{"compound": "Na2CrMoS4", "space_group": "P2/c", "method": "r²SCAN", "ΔHf [eV per atom]": -1.13}
{"compound": "Sc4Hf3Os5", "space_group": "P4/mmm", "method": "r²SCAN", "ΔHf [eV per atom]": -0.60}
{"compound": "Co9P", "space_group": "C2/m, No. 12", "method": "r²SCAN", "ΔHf [eV per atom]": -0.05}
{"compound": "HfNi6Si", "space_group": "P4/mmm, No. 123", "method": "r²SCAN", "ΔHf [eV per atom]": -0.45}
{"compound": "HfSnCl6", "space_group": "P-31c, No. 163", "method": "r²SCAN+rVV10", "ΔHf [eV per atom]": -1.79}
{"compound": "Ca2FeZrO6", "space_group": "P2_1/c, No. 14", "method": "r²SCAN+U", "ΔHf [eV per atom]": -2.90}
{"compound": "LaYTi2O6", "space_group": "P21/m", "method": "r²SCAN", "ΔHf [eV per atom]": -3.51}
{"compound": "Mn6FeGe2", "space_group": "P4_2/mnm, No. 136", "method": "r²SCAN", "ΔHf [eV per atom]": -0.08}
{"compound": "La5NiPb2", "space_group": "I4/mcm, No. 140", "method": "r²SCAN", "ΔHf [eV per atom]": -0.52}
{"compound": "NaCuBr2", "space_group": "R-3m", "method": "PBE", "ΔHf [eV per atom]": -0.88}
{"compound": "Co2TeO6", "space_group": "P21", "method": "r²SCAN+U+rVV10", "ΔHf [eV per atom]": -1.13}
{"compound": "MnTiI2Cl2", "space_group": "P-3m1, No. 164", "method": "HSE06", "ΔHf [eV per atom]": -1.33}